{"formula": "EuPdIn2", "sg": "Cmcm", "xc": "DFT (r2SCAN)", "absolute value of the nuclear quadrupole coupling constant of palladium [MHz]": 127, "position of the highest-frequency peak in the palladium NQR spectrum [MHz]": 37.0, "zz component of the In electric-field-gradient tensor in its principal axis system [×10²¹ V/m²]": 7.68, "In-site field-gradient asymmetry parameter": 0.41, "absolute value of the nuclear quadrupole coupling constant of indium [MHz]": 143, "position of the highest-frequency peak in the indium NQR spectrum [MHz]": 23.6}
{"formula": "CaRhAsO₆", "sg": "P3̄1c, #163", "xc": "DFT (r2SCAN)", "absolute value of the nuclear quadrupole coupling constant of oxygen [MHz]": 4.91, "position of the highest-frequency peak in the oxygen NQR spectrum [MHz]": 1.31}
{"formula": "HoICl₂", "sg": "C2/m, #12", "xc": "r²SCAN+rVV10", "absolute value of the nuclear quadrupole coupling constant of chlorine [MHz]": 7.66, "position of the highest-frequency peak in the chlorine NQR spectrum [MHz]": 4.03}
{"formula": "LaPdAgSi₂", "sg": "I4̄m2, #119", "xc": "DFT (r2SCAN)", "absolute value of the nuclear quadrupole coupling constant of palladium [MHz]": 9.93, "position of the highest-frequency peak in the palladium NQR spectrum [MHz]": 2.98, "zz component of the Ag electric-field-gradient tensor in its principal axis system [×10²¹ V/m²]": -0.43, "Ag-site field-gradient asymmetry parameter": 0.00, "zz component of the Si electric-field-gradient tensor in its principal axis system [×10²¹ V/m²]": 1.04, "Si-site field-gradient asymmetry parameter": 0.18}
{"formula": "Ba₄SbAsO", "sg": "I4mm, #107", "xc": "r²SCAN+rVV10", "absolute value of the nuclear quadrupole coupling constant of arsenic [MHz]": 25.8, "position of the highest-frequency peak in the arsenic NQR spectrum [MHz]": 12.9, "zz component of the O electric-field-gradient tensor in its principal axis system [×10²¹ V/m²]": 2.52, "O-site field-gradient asymmetry parameter": 0.00, "absolute value of the nuclear quadrupole coupling constant of oxygen [MHz]": 1.56, "position of the highest-frequency peak in the oxygen NQR spectrum [MHz]": 0.467}
{"formula": "BaCaPd₂Zn₂", "sg": "P3̄m1, #164", "xc": "DFT (r2SCAN)", "absolute value of the nuclear quadrupole coupling constant of calcium [MHz]": 0.076, "position of the highest-frequency peak in the calcium NQR spectrum [MHz]": 0.016, "zz component of the Pd electric-field-gradient tensor in its principal axis system [×10²¹ V/m²]": 4.05, "Pd-site field-gradient asymmetry parameter": 0.00, "absolute value of the nuclear quadrupole coupling constant of palladium [MHz]": 64.7, "position of the highest-frequency peak in the palladium NQR spectrum [MHz]": 19.4}
{"formula": "BaLa₂Te₃", "sg": "P3̄m1, #164", "xc": "r²SCAN+rVV10", "absolute value of the nuclear quadrupole coupling constant of lanthanum [MHz]": 1.90, "position of the highest-frequency peak in the lanthanum NQR spectrum [MHz]": 0.407}
{"formula": "MgPd₃Zn₃", "sg": "R3̄m, #166", "xc": "DFT (r2SCAN)", "absolute value of the nuclear quadrupole coupling constant of palladium [MHz]": 146, "position of the highest-frequency peak in the palladium NQR spectrum [MHz]": 43.7, "zz component of the Zn electric-field-gradient tensor in its principal axis system [×10²¹ V/m²]": 6.94, "Zn-site field-gradient asymmetry parameter": 0.21, "absolute value of the nuclear quadrupole coupling constant of zinc [MHz]": 20.5, "position of the highest-frequency peak in the zinc NQR spectrum [MHz]": 6.09}
{"formula": "Fe₂NiB", "sg": "I4̄, #82", "xc": "DFT (r2SCAN)", "absolute value of the nuclear quadrupole coupling constant of boron [MHz]": 0.377, "position of the highest-frequency peak in the boron NQR spectrum [MHz]": 0.196}
{"formula": "Hf₂TaMn₃", "sg": "P6₃/mmc, #194", "xc": "DFT (r2SCAN)", "absolute value of the nuclear quadrupole coupling constant of tantalum [MHz]": 892, "position of the highest-frequency peak in the tantalum NQR spectrum [MHz]": 188, "zz component of the Mn electric-field-gradient tensor in its principal axis system [×10²¹ V/m²]": -1.68, "Mn-site field-gradient asymmetry parameter": 0.20, "absolute value of the nuclear quadrupole coupling constant of manganese [MHz]": 13.4, "position of the highest-frequency peak in the manganese NQR spectrum [MHz]": 4.00}
{"formula": "Na2InCrF8", "sg": "Cmmm", "xc": "r²SCAN+U", "absolute value of the nuclear quadrupole coupling constant of indium [MHz]": 296, "position of the highest-frequency peak in the indium NQR spectrum [MHz]": 46.0, "zz component of the Cr electric-field-gradient tensor in its principal axis system [×10²¹ V/m²]": -6.98, "Cr-site field-gradient asymmetry parameter": 0.27, "absolute value of the nuclear quadrupole coupling constant of chromium [MHz]": 25.3, "position of the highest-frequency peak in the chromium NQR spectrum [MHz]": 12.8}
{"formula": "Tl₂SeI₂Br₄", "sg": "I4/m, #87", "xc": "r²SCAN+rVV10", "absolute value of the nuclear quadrupole coupling constant of iodine [MHz]": 1063, "position of the highest-frequency peak in the iodine NQR spectrum [MHz]": 319, "zz component of the Br electric-field-gradient tensor in its principal axis system [×10²¹ V/m²]": 45.7, "Br-site field-gradient asymmetry parameter": 0.09, "absolute value of the nuclear quadrupole coupling constant of bromine [MHz]": 341, "position of the highest-frequency peak in the bromine NQR spectrum [MHz]": 171}
{"formula": "Rb₃Na₂CuP₂", "sg": "P6₃/mmc, #194", "xc": "r²SCAN+rVV10", "absolute value of the nuclear quadrupole coupling constant of copper [MHz]": 64.6, "position of the highest-frequency peak in the copper NQR spectrum [MHz]": 32.3, "zz component of the P electric-field-gradient tensor in its principal axis system [×10²¹ V/m²]": -1.45, "P-site field-gradient asymmetry parameter": 0.00}
{"formula": "MgGa₈Al₂", "sg": "P1̄, #2", "xc": "DFT (r2SCAN)", "absolute value of the nuclear quadrupole coupling constant of aluminum [MHz]": 1.94, "position of the highest-frequency peak in the aluminum NQR spectrum [MHz]": 0.579}
{"formula": "EuAl₂Ge₂", "sg": "P3̄m1, #164", "xc": "DFT (r2SCAN)", "absolute value of the nuclear quadrupole coupling constant of aluminum [MHz]": 0.158, "position of the highest-frequency peak in the aluminum NQR spectrum [MHz]": 0.047, "zz component of the Ge electric-field-gradient tensor in its principal axis system [×10²¹ V/m²]": -0.62, "Ge-site field-gradient asymmetry parameter": 0.00, "absolute value of the nuclear quadrupole coupling constant of germanium [MHz]": 2.96, "position of the highest-frequency peak in the germanium NQR spectrum [MHz]": 0.494}
{"formula": "RbVF₄", "sg": "C2/c, #15", "xc": "r²SCAN+U", "absolute value of the nuclear quadrupole coupling constant of vanadium [MHz]": 8.95, "position of the highest-frequency peak in the vanadium NQR spectrum [MHz]": 1.76}